Calculations on a top Co atom (originally bonded to 5 Cl) carrying 2 hfac (the surface has 2 Cl fewer) on CoCl₂(101̄4) (simulation cell with a 1.49 nm² cross-section parallel to the surface) with r2SCAN+rVV10 (remark: crowded by its periodic images) yield a Bader charge of the Co atom of 1.36 e, a sum of the Bader charges of the ligands of -1.51 e, a Δz of the Co atom (positive outward) of 0.38 Å, a shortest Co-surface bond distance, d_min of 2.40 Å and a CN of Co to the surface (remaining bonds, excluding ligands) of 3.